According to rev-vdW-DF2, CH3CH(CH3)NC(CH3)(O)NCH(CH3)CH3 adsorbed on Cu(111) has a shortest bond from adsorbate N to surface Cu of 1.89 Å, a shortest bond from adsorbate O to surface Cu of 1.96 Å, a longest C-C bond length within the adsorbate of 1.54 Å, a longest C-N bond length within the adsorbate of 1.49 Å and a C-O bond length within the adsorbate of 1.44 Å.